| Crystal | Space group | Method | Bulk elastic modulus [GPa] |
|---|---|---|---|
| Zr2HO3 | Pn-3m | MACE-MPA-0 (machine-learned potential) | 218 |
| In4NP2As | R3m | PBE | 62 |
| NaLi3Cu4O4 | Imm2 | PBEsol | 65 |
| Ga4As2BrCl | Pm | PBEsol | 28 |